Computed values

r2SCAN gives Y4SeS2 (R-3m) an atomic volume of 24.2 Å³ per atom.
r2SCAN predicts that SrHf15Ti16Al16 (P-3m1) (no spin) has a density of 7.46 g/cm³, a cohesion energy of 5.06 eV per atom and a N(E$_F$) of 0.867 per eV per atom.
r2SCAN gives Fe$_3$Pd$_4$ (#139) an average formation energy E$_f$ for a vacancy set of 1.29 eV.
r2SCAN+rVV10 predicts that LaPt$_3$As (#129) has an atomic volume of 19.1 Å³ per atom.
r2SCANh predicts that Sn7RuO16 (C2) has a formation enthalpy of -1.74 eV per atom.
r2SCAN predicts that Ba$_2$PtCu (#38) has an atomic volume of 30.7 Å³ per atom.
r2SCAN gives Ge$_{15}$RuTe$_8$Se$_8$ (#1) a formation enthalpy of -0.06 eV per atom.
r2SCAN+rVV10 predicts that PbSc$_3$Te$_2$ (#71) has a Wulff shape elongation of 1, a flatness of the Wulff polyhedron of 1.08, a Wulff-averaged surface energy of 0.67 J m-2, a formation energy of a 5 nm nanoparticle of -0.939 eV per atom and a Wadell sphericity of the Wulff polyhedron of 0.83.
r2SCAN+U gives CaNi2Fe(PO4)3 (Imma) a formation enthalpy of -2.36 eV per atom.
HSE06 gives Sr3Sc(BO3)3 (R-3) a calculated E$_{gap}$ of 6.67 eV.
r2SCAN gives Pt5Ge2 (P63cm) an atomic volume of 16.5 Å³ per atom.
PBEsol predicts that a dilute Co impurity in NbRe (#65) has an E$_{sol}$(Co) of 0.72 eV, a Co solution enthalpy at saturation of 0.90 eV and a change in crystal volume on incorporating a single cobalt impurity of -2.9 Å^3.
the study of doping limits (r2SCAN, against HSE06's band edges) predicts that BaSiN$_2$ (#64) has an n-type doping limit below the conduction band minimum of 0.64 eV, a lowest Fermi level attainable by p-type doping, referenced to the VBM of 0.11 eV and a lower of the n-type and p-type doping limits of 0.11 eV.
r2SCAN predicts that Zr$_6$FeBi$_2$ (#189) has a formation enthalpy of -0.34 eV per atom.
r2SCAN gives the (011) surface of ZnGa2Ge3Te2 (C2) a γ$_{surf}$ of 0.55 J m-2.
an optimally tuned hybrid (PBE-based) predicts that Zn3BeO4 (I-42m) has a tuned short-range exact-exchange mixing parameter of 28.0 % and a ⟨r²⟩ − ⟨r⟩² of the Wannier function used for tuning of 0.95 Å².
r2SCAN+rVV10 predicts that the (101) surface of dimorphite (As4S3) (Pnma) has a γ$_{surf}$ of 0.15 J m-2.
the study of a defect (r2SCAN, against HSE06's band edges) predicts that the C$_{i}$ defect in Ca$_6$Sn$_2$O (#225) has a ΔE$_f$ of the defect at midgap under optimal growth conditions for its formation of 0.57 eV and a ΔE$_f$ of the interstitial (E$_F$ at mid-gap, μ of the pure element) of 0.09 eV.
r2SCAN gives a neutral Ir vacancy in MnIrSi (Pnma) (Ir-rich) a defect formation enthalpy ΔH$_f$ of 2.91 eV.
r2SCAN gives CaAg2Zn3 (P6/mmm) a compression modulus of 76 GPa.
r2SCAN+rVV10 predicts that Li$_2$OsO$_4$ (#2) has a compression modulus of 84 GPa.
learned potential, on a structure that it relaxed and DFT didn't predicts that the (110) surface of Co2VSi (Fm-3m) (slab: large) has a machine-learning force field (MLFF) adsorption energy ΔE$_{ads}$ of C at a geometry relaxed only with the MLFF of 1.04 eV, a machine-learning force field (MLFF) adsorption energy ΔE$_{ads}$ of O at a geometry relaxed only with the MLFF of -1.52 eV and a ΔE_C* − ΔE_O* (ML potential, geometry relaxed by the same potential and not by DFT) of 2.557 eV.
HSE06 with independent particles, at long wavelengths predicts that chalcopyrite AgAlSe2 (I-42d) (wavelength: 589) has a zero-frequency refractive index n(0) from HSE06 bands in the IPA of 2.38 and a static birefringence Δn (HSE06, IPA) of 0.050. Experimentally, it has a refractive index of 2.47 (chalcopyrite).
r2SCAN+rVV10 gives the (111) surface of BeGeAs2 (I-42d) (remark: may be polar) a γ$_{surf}$ of 1.19 J m-2.
r2SCAN predicts that a dilute V impurity in Fe$_3$Co (#123) has an E$_{sol}$(V) of -0.39 eV, a V solution enthalpy at saturation of 0.10 eV and a change in crystal volume on incorporating a single vanadium impurity of 2.5 Å^3.
r2SCAN gives SrAgP (#194) a density of 5.37 g/cm³, an E$_{hull}$ (compound itself excluded from the hull) of -56 meV per atom and a cohesion energy of 3.57 eV per atom.
r2SCAN+rVV10 predicts that PdHg8As15 (P1) has an atomic volume of 24.9 Å³ per atom.
r2SCAN+rVV10 gives In$_3$BiTe (#11) a compression modulus of 23 GPa.
r2SCAN+rVV10 predicts that Li3Au (Fm-3m) has a density of 5.99 g/cm³, an E$_{hull}$ (compound itself excluded from the hull) of -7 meV per atom, a cohesion energy of 2.52 eV per atom and a N(E$_F$) of 0.30 per eV per atom.
HSE06 predicts that Ag2PbP2O7 (P-1) has a calculated min. direct gap of 4.30 eV, a calculated band gap with SOC of 4.01 eV, a density of 5.61 g/cm³ and an E$_{hull}$ (compound itself excluded from the hull) of -5 meV per atom.
r2SCAN+U predicts that the (011) surface of MgV2O5 (Cmcm) (on: anion) has a H adsorption energy at an anion site of -0.72 eV.
r2SCAN predicts that Sr$_6$Nb$_7$O$_{21}$ (#148) has a surface energy for the energetically favored orientation and termination of 0.73 J m-2.